DFT results

* zinc monoxide, zinc-site platinum, charge +1, spin 1/2, about Cs symmetry, nucleus: Zn with 4 O at 1.96 to 2.01 Å, 3.05 Å from the atom with the most spin, mean of 2 alike: HSE06 (remark: the isotropic part lacks core polarization) isotropic part of the zinc-67 hyperfine coupling -7.34 MHz, ⁶⁷Zn anisotropic hyperfine constant b (A∥ = a + 2b) -0.68 MHz